{"compound": "diamond cubic silicon", "space_group": "Fd3̄m, cubic", "system": "In(Si)-Feᵢ complex, charge +1, spin 2, about Cs symmetry, nucleus: Si with 4 Si at 2.34 to 2.40 Å and 1 Fe at 2.84 Å, 2.84 Å from the atom with the most spin, mean of 2 alike", "method": "HSE", "remark": "the isotropic part lacks core polarization", "principal ²⁹Si hyperfine value (smallest in size) [MHz]": -2.86, "principal ²⁹Si hyperfine value (middle in size) [MHz]": -3.91, "principal ²⁹Si hyperfine value (largest in size) [MHz]": -5.32}